DFT-r2SCAN run on ordered GaTe0.375Se0.625, As substituting for Se (site 1 of 5) in a sheet, 10% As-doped finished: geometric thickness (center to center of the outermost atoms) = 4.958 Å, mean dopant–neighbour distance over the 3 closest atoms = 2.441 Å, per-atom area change ΔA/A0 = 0.793 %